Computed values

formula; symmetry; case; functional; volume [Å³ per atom]
Nb6GaBi; Pm-3; -; DFT-PBEsol; 18
TiAlB4; P6/mmm; (11-20) in-plane biaxial strain of -1.5%; CHGNet 0.3.0 (machine-learned potential); 8